First-principles data

formula, case, method, remark, "d(O_ads–Ti_surf), shortest [angstrom]", "d(C_ads–Ti_surf), shortest [angstrom]", height of the precursor Ru atom above the topmost heavy atom of the undisturbed layer [angstrom], net Bader charge of the adsorbed molecule [e]
clean TiN(100), "tricarbonyl(trimethylenemethane)ruthenium adsorbed on a full inhibitor layer of (dimethylamino)dimethyl(octyl)silane (bound by SiMe2(nOct)(NMe2) → SiC12H28N* + ½ H2; 1.1 per nm²), less one molecule per cell,, 1.78 nm² cell", r2SCAN+rVV10, its electronic state is in doubt, 2.17, 2.12, -1.7, -1.23